r2SCAN gives the barium silver rhodium fluoride BaAgRhF6 [P312] a single-crystal elastic constant C11 of 75.9 GPa, a single-crystal elastic constant C12 of 62.0 GPa, a single-crystal elastic constant C13 of 45.3 GPa, a single-crystal elastic constant C33 of 51.0 GPa, a single-crystal elastic constant C44 of 23.4 GPa and a single-crystal elastic constant C15 of 5.0 GPa.

r2SCAN predicts that ZnBeGe2N4 [I-4] has a single-crystal elastic constant C11 of 295 GPa, a single-crystal elastic constant C12 of 138 GPa, a single-crystal elastic constant C13 of 148 GPa, a single-crystal elastic constant C33 of 314 GPa, a single-crystal elastic constant C44 of 172 GPa and a single-crystal elastic constant C66 of 164 GPa.

r2SCAN predicts that the calcium uranium oxide Ca2UO5 [P21/c] has a single-crystal elastic constant C46 of 0.7 GPa.

r2SCAN+U+rVV10 gives the vanadium tungsten bromide V2WBr12 [C2/m] a single-crystal elastic constant C44 of 7.7 GPa, a single-crystal elastic constant C55 of 7.8 GPa, a single-crystal elastic constant C66 of 12.7 GPa, a single-crystal elastic constant C15 of -1.1 GPa, a single-crystal elastic constant C25 of 0.8 GPa and a single-crystal elastic constant C35 of 0.3 GPa.